First-principles data

Compound  Symmetry  Method  Remark  Result
Fe5RhPt4  Pmmm  r²SCAN  -  bare plasma frequency ωpl 3.17 eV; rms Fermi velocity ⟨v_F²⟩^(1/2) 3.54 ×10⁵ m/s; electrical resistivity times electron MFP 18.6 ×10⁻¹⁶ Ω m²; lowest plasma frequency ωp 2.23 eV; Drude plasma energy (maximum over directions) 4.30 eV; ρλ product along the best axis 10.3 ×10⁻¹⁶ Ω m²
Ba2Zn4Ga3Si  P-4m2  r²SCAN  -  formation energy -0.3 eV per atom
Th2Zn17  R-3m  r²SCAN  -  real part of the dielectric constant at a wavelength of 633 nm -6.1; imaginary dielectric function ε2(633 nm) 39
anhydrite III (CaSO4)  P6_222  r²SCAN  -  absolute value of the nuclear quadrupole coupling constant of sulfur 0.432 MHz; maximum sulfur nuclear quadrupole resonance (NQR) frequency 0.237 MHz; electric field gradient (EFG) Vzz at oxygen nuclei 13.2 ×10²¹ V/m²; electric field gradient asymmetry η at the oxygen nucleus 0.11; absolute value of the nuclear quadrupole coupling constant of oxygen 8.16 MHz; maximum oxygen nuclear quadrupole resonance (NQR) frequency 2.44 MHz
VWMo2  Fm-3m  r²SCAN  -  elastic tensor component C11 478 GPa; elastic tensor component C12 164 GPa; elastic tensor component C44 94.1 GPa
LiGe2VO6  P21/c  r2SCAN+U  -  m*h,∥c 11 m_0
ScTeSe  Cmcm  r2SCAN+rVV10  metallic, and in good metals electrons carry most of the heat  ratio of bulk modulus to shear modulus 3.56; longitudinal sound velocity 3.59 km s⁻¹; shear sound velocity 1.62 km s⁻¹; vm 1.83 km s⁻¹; θD 183 K; lower limit of lattice thermal conductivity 0.43 W/(m K)
Ca8GaSn2  C2/m  r²SCAN  -  bare plasma frequency ωpl 1.99 eV; rms Fermi velocity ⟨v_F²⟩^(1/2) 3.39 ×10⁵ m/s; electrical resistivity times electron MFP 45.5 ×10⁻¹⁶ Ω m²; lowest plasma frequency ωp 1.53 eV; Drude plasma energy (maximum over directions) 2.49 eV; ρλ product along the best axis 31.8 ×10⁻¹⁶ Ω m²
Na2AgCrBr6  R3  r2SCAN+U+rVV10  -  formation energy relative to the convex hull 44 meV per atom; mass density 4.32 g/cm3
Ca2Cu2As3  Cmcm  r²SCAN  -  Cu–As nearest-neighbor distance 2.46 Å; Ca–Cu nearest-neighbor distance 2.95 Å; Ca–As nearest-neighbor distance 2.96 Å
Sr7CaMn3Ti5O24  Cm  r2SCAN+U  -  electric field gradient (EFG) Vzz at calcium nuclei 0.92 ×10²¹ V/m²; electric field gradient asymmetry η at the calcium nucleus 0.49; absolute value of the nuclear quadrupole coupling constant of calcium 0.904 MHz; maximum calcium nuclear quadrupole resonance (NQR) frequency 0.189 MHz
TcO2F  Imma  r²SCAN  -  formation energy -1.8 eV per atom